compound	symmetry	method	net moment [μB/atom]
orthorhombic Nb₂B	Cmcm	r2SCAN	0.00